Computed values

We ran r2SCAN ΔSCF on r2SCAN+rVV10 geometries on a Cl atom (bonded to Cl, and to Ga of the surface) of intact adsorbed Cl2 on bare GaAs(110) (coverage 0.74 per nm²) (remark: not checked against measurements; at best metastable, as a reacted form is lower) and found that its chlorine 2p3/2 binding energy shift excluding final-state relaxation (measured from Cl bonded to one neighbouring Cl in Cl2 vapour) is -0.13 eV.
We ran r2SCAN ΔSCF on r2SCAN+rVV10 geometries on a Cl atom (bonded to H, and to Si of the surface) of intact adsorbed HCl on pristine β-Si3N4(10-10) (adsorbate coverage of 0.76 per nm²) (remark: not checked against measurements; at best metastable, as a reacted form is lower) and found that its initial-state contribution to the chlorine 2p3/2 chemical shift from chlorine bonded to hydrogen in HCl vapour is 2.89 eV.